PBEsol+D3(BJ) predicts that Ga₃AlP₄ (space group Amm2) has an energy of mixing from AlP and GaP in the P42/mnm structure of 2.591 meV/atom.

MACE-MPA-0 (machine-learned potential) gives GaAl₃P₄ (space group Amm2) an energy of mixing from AlP and GaP in the P42/mnm structure of -0.155 meV/atom.